A surface N atom (bonded to Si, and to S of the adsorbate; 1.1 Å above the adsorbate-free surface's top heavy atom; one of 2 alike) beside reacted SF6 (split into F2S (on N) and 4 × F (on Si)) on bare β-Si3N4(0001) (coverage 0.67 per nm²) was studied in PBEsol ΔSCF on r²SCAN+rVV10 geometries (remark: its lab check passed, but had no case like this; the surface is metastable, as it has a lower form; other products may be lower), where its N 1s binding energy (referenced to the vacuum level of the adsorbate-free surface, calibrated to one measured line) equals 404.06 eV and its ΔBE(N 1s) vs. the substrate peak equals 1.24 eV.